According to PBEsol, Cr7Ir [I4/mmm] (remark: doubtful) has a bulk modulus B_0 of 250 GPa.
At the PBEsol level, HfTaIr4Zn2 [P4/mmm] shows a bulk modulus B_0 of 250 GPa.
At the LDA level, CaSn3Se4 [Pm-3m] shows a bulk modulus B_0 of 61 GPa.
According to PET-OMAD-S (machine-learned potential), PbSi5C2 [Amm2] has a bulk modulus B_0 of 96 GPa.
According to PET-OMat-S (machine-learned potential), AlIn5N4As2 [P3m1] has a bulk modulus B_0 of 83 GPa.
At the HSE06 level, Rb2NaNbO4 [I-42m] shows a bulk modulus B_0 of 32 GPa.
According to PET-OMAD-S (machine-learned potential), BiPdCa [F-43m] has a bulk modulus B_0 of 59 GPa.
At the PBEsol level, Al8CuAgW2 [P312] shows a bulk modulus B_0 of 129 GPa.
At the HSE06 level, TiGaO [P4/nmm] shows a bulk modulus B_0 of 100 GPa.
According to rVV10, Zr2SSe2Te [Pm] has a bulk modulus B_0 of 31 GPa.
According to PBEsol, CsNbS3 [Amm2] has a bulk modulus B_0 of 18 GPa.
According to PET-OMat-S (machine-learned potential), TiNbSi [Fmmm] has a bulk modulus B_0 of 159 GPa.